First-principles data

According to DFT-r2SCAN, monoclinic AuCu₆Pd₃ (P2₁/m) has a mean Bader basin volume V_Bader of Pd of 15.6 Å³, a mean Bader basin volume V_Bader of Cu of 11.2 Å³ and a mean Bader basin volume V_Bader of Au of 17.9 Å³.
According to r2SCAN+rVV10, C34H28CoN4O10 (P-1) has an E_hull of 194 meV atom⁻¹, an E_coh of 5.22 eV per atom and a ρ of 1.65 g/cc.
At the r2SCAN + spin-orbit coupling level, monoclinic InKF₃ (C2/m) shows a r2SCAN Eg w/ SOC of 3.19 eV.
At the DFT-r2SCAN level, rhombohedral Sc₈P₃OS₄ (R3̄m) shows a 3p orbital population per S atom (occupied states) of 4.8 and a barycentre of the filled part of the S 3p band referenced to the Fermi energy of -5.27 eV.
According to DFT-r2SCAN, monoclinic IrLaSr₂O₆ (C2/m) has an atomic volume of 14.8 Å³/atom.
According to r2SCAN+rVV10, triclinic V₂EuO₂F₈ (P1̄) has a Eu-5d N(EF) per eV per Eu atom of 0.062, a Eu-4f N(EF) per eV per Eu atom of 2.75, a V-3d N(EF) per eV per V atom of 2.40, an O-2p N(EF) per eV per O atom of 0.003 and a F-2p N(EF) per eV per F atom of 0.12.
At the DFT-r2SCAN level, orthorhombic CoV₅ (Cmmm) shows an imaginary part of the interband dielectric function at 0.5 eV of 104, an imaginary part of the interband dielectric function at 0.75 eV of 63, an imaginary part of the interband dielectric function at 1 eV of 45, an imaginary part of the interband dielectric function at 1.25 eV of 37, an imaginary part of the interband dielectric function at 1.5 eV of 36 and an imaginary part of the interband dielectric function at 2 eV of 28.
According to r2SCAN+rVV10, monoclinic AuSbP₂F₁₂ (P2₁/c) has a 3p orbital population per P atom (occupied states) of 1.4, an occupied P 3p band center relative to the valence band maximum of -6.33 eV, a 2p orbital population per F atom (occupied states) of 5.5 and an occupied F 2p band center relative to the valence band maximum of -4.61 eV.
According to r2SCAN+U, monoclinic MnLi₃SbO₆ (C2) has an EFG Vzz (Mn) of 1.27 ×10²¹ V/m², an EFG asymmetry parameter η at the Mn site of 0.12, a magnitude of the Mn quadrupole coupling constant of 10.1 MHz, a highest NQR transition frequency for Mn of 3.02 MHz, an EFG Vzz (Sb) of 6.69 ×10²¹ V/m² and an EFG asymmetry parameter η at the Sb site of 0.71.
At the DFT-r2SCAN level, triclinic SnY₁₂Si₄S₂₈ (P1) shows a minimum Si–S interatomic distance of 2.10 Å, a minimum Sn–S interatomic distance of 2.51 Å and a minimum Y–S interatomic distance of 2.68 Å.
According to DFT-r2SCAN, tetragonal ZnPd₃Ca₂Ge₄ (P4̄m2) has a real part of the dielectric function at 633 nm of -10 and an imaginary dielectric function ε2(633 nm) of 10.
According to DFT-r2SCAN, tetragonal PtFe₂Ge (P4/mmm) has a computed band gap Eg of 0.00 eV.
According to DFT-r2SCAN, tetragonal GaCuNi₂ (P4/mmm) has a ΔHf of -0.26 eV per atom.
According to DFT-r2SCAN, tetragonal Bi₂SrO₄ (I4₁) has an average electron effective mass of 0.88 m0.
At the DFT-r2SCAN level, Y3Cu2Au (P4/mmm) shows an Y-4d N(EF) per eV per Y atom of 0.69, a Cu-3d N(EF) per eV per Cu atom of 0.096 and an Au-5d N(EF) per eV per Au atom of 0.071.
At the DFT-r2SCAN level, trigonal ZnPt₂Sc₃ (P3̄m1) shows a B0 of 125 GPa.
At the DFT-r2SCAN level, cubic InPdBa (P2₁3) shows a ratio of absorption cross-section to particle volume for a small sphere suspended in water at wavelengths of 400 to 700 nm of 25 μm²/μm³ and a ratio of absorption cross-section to particle volume for a small sphere suspended in water at wavelengths of 700 to 1350 nm of 7.8 μm²/μm³.
According to DFT-r2SCAN, RhAu3Sn6 (P21/c) has a ρλ product along the least favorable axis of 24.5 ×10⁻¹⁶ Ω m².
According to DFT-r2SCAN, tetragonal TaLa₄N₅ (I4) has a computed SOC-corrected band gap of 0.00 eV.
According to r2SCAN+rVV10, monoclinic BeRbCl₃ (C2/m) has an energy separation ΔE to the next valence band of 0.00 eV.
At the DFT-r2SCAN level, FeCu4Zn5 (P4/mmm) shows an unscreened plasma energy of the conduction electrons of 7.78 eV, a minimum principal-axis bare plasma energy ħω_p,min of 7.47 eV, a lowest plasmon energy of 12.86 eV, a quasi-static Q_LSPR (−ε1/ε2) at 633 nm of 1.1, a solar absorptance at zero transmittance of 24 % and a daylight transmission at 10 nm thickness of 35 %.
At the r2SCAN+rVV10 level, rhombohedral PtLa₇Br₁₂ (R3̄) shows a DOS(EF) of 0.24 per eV per atom.
At the DFT-r2SCAN level, tetragonal Zn₁₂NbHf₃ (P4/mmm) shows a hyperbolic window width of 0.00 eV and a mean interband ε″ (800–2500 nm) of 27.
According to r2SCAN+rVV10, LaPTe (P21/m) has an EFG Vzz (La) of -6.78 ×10²¹ V/m², an EFG asymmetry parameter η at the La site of 0.55, a magnitude of the La quadrupole coupling constant of 33.8 MHz, a highest NQR transition frequency for La of 7.00 MHz, an EFG Vzz (P) of -12.0 ×10²¹ V/m² and an EFG asymmetry parameter η at the P site of 0.93.
At the r2SCAN+rVV10 level, monoclinic La₅CaTe₆ (C2/m) shows a plasma frequency of 3.48 eV, an rms Fermi velocity ⟨v_F²⟩^(1/2) of 5.19 ×10⁵ m/s, a ρ0λ product of 22.3 ×10⁻¹⁶ Ω m², a minimum plasma frequency of 3.25 eV, a maximum plasma energy ħω_p of 3.73 eV and an electrical resistivity times electron mean free path (ρ·λ) for transport along the best axis of 19.9 ×10⁻¹⁶ Ω m².
According to r2SCAN+rVV10 shifted to the HSE06 gap, tetragonal ThCs₂I₅Cl (I4mm) has a RI at 589 nm (polarization ⊥ c) of 2.03 and a nc(589 nm) of 1.99.
According to DFT-r2SCAN, tetragonal Pd₄Mn₃Ge (I4/mmm) has an imaginary part of the interband dielectric function at 3 eV of 15 and an imaginary part of the interband dielectric function at 5 eV of 7.0.
According to DFT-r2SCAN, monoclinic NpRa₃O₆ (C2/m) has an electron effective mass along the b axis of 23 m0.
At the DFT-r2SCAN level, tetragonal Pt₅FeTi₄ (P4/mmm) shows a plasma frequency of 4.74 eV, an rms Fermi velocity ⟨v_F²⟩^(1/2) of 4.03 ×10⁵ m/s, a ρ0λ product of 9.76 ×10⁻¹⁶ Ω m², a minimum plasma frequency of 3.24 eV, a maximum plasma energy ħω_p of 5.33 eV and an electrical resistivity times electron mean free path (ρ·λ) for transport along the best axis of 7.87 ×10⁻¹⁶ Ω m².
According to DFT-r2SCAN, orthorhombic Ga₂Cu₃Pt₃ (Pmmm) has an elastic constant C11 of 277 GPa, an elastic constant C12 of 159 GPa, an elastic constant C13 of 162 GPa, an elastic constant C22 of 267 GPa, an elastic constant C23 of 158 GPa and an elastic constant C33 of 249 GPa.
At the DFT-r2SCAN level, K3AuSn4 (Pmmn) shows a 3p orbital population per K atom (occupied states) of 6.0, an occupied K 3p band center relative to the valence band maximum of -14.93 eV, a 5d orbital population per Au atom (occupied states) of 9.7, an occupied Au 5d band center relative to the valence band maximum of -4.09 eV, a 5s orbital population per Sn atom (occupied states) of 1.6 and an occupied Sn 5s band center relative to the valence band maximum of -6.31 eV.
According to r2SCAN+rVV10, rhombohedral UCaAs₂ (R3̄m) has a shear modulus G of 42.8 GPa, a Young's modulus of 106 GPa, a Poisson ratio (ν) of 0.24, a ρ of 6.87 g/cc, a bulk modulus B of 66.5 GPa and an elastic anisotropy index Aᵁ of 0.70.